Calculated properties

- HfSiGe2O8 (C2/m): PBEsol average high-frequency dielectric constant 4.460, long-wavelength refractive index n_∞ averaged over polarisation directions 2.112, lowest ω_opt(Γ) (< 0 if imaginary) 31.81 cm⁻¹
- monoclinic Mg3Te2S (Cc): LDA average high-frequency dielectric constant 5.308, long-wavelength refractive index n_∞ averaged over polarisation directions 2.304
- rhombohedral MgPb3SeTe3 (R3m): PBEsol (remark: doubtful) average high-frequency dielectric constant 9.208, long-wavelength refractive index n_∞ averaged over polarisation directions 3.034
- PbGe2Cl6 (C2/m): r2SCAN average high-frequency dielectric constant 3.094, long-wavelength refractive index n_∞ averaged over polarisation directions 1.759